formula; case; functional; remark; relative energy with respect to the ferroelectric Pca2_1 film [meV per formula unit]
polar orthorhombic (Pca21) HfO2; clamped to the polar phase's (001) plane at -2% biaxial strain, in its own lowest orientation; r2SCAN+rVV10; not checked against measurements; -24.0
tetragonal-phase Hf₀.₅Zr₀.₅O₂ with space group P42/nmc; Hf₁₆Zr₁₆O₆₄ SQS supercell, one configuration, matched to the polar phase's (111) plane at -3% biaxial strain, own lowest-energy orientation; r2SCAN+rVV10; "this method missed its lab check; the tetragonal cell is distorted, and is tetragonal only on average"; -19.6